Computed values

Calculations on zirconium thallium carbide (space group P6_3/mmc, no. 194) with phonons alone in PBEsol, at 300 K yield a mean free path of electrons at 300 K of 15.9 nm.